DFT results

crystal; method; result
Ni(111) coating on Li3PO4(110); r2SCAN+rVV10 with HSE06 band edges; electron barrier 4.94 eV
AlGaAs2(112) [zincblende (110)] grown on AlInAs2(112) [zincblende (110)], lattice match 2; r2SCAN+rVV10; "work of separation 1.72 J/m²; shortest distance across 2.45 Å; interface dipole 0.11 eV"